Calculated properties

formula & space group & functional & enthalpy of formation [eV atom⁻¹] \\
\hline
Cd$_{4}$Fe$_{2}$Se$_{3}$Te$_{3}$ & Pm & PBE & -0.3 \\
CsRbSnI6 & F-43m & PET-OMAD-S+D3(BJ) (machine-learned potential) & -1.3 \\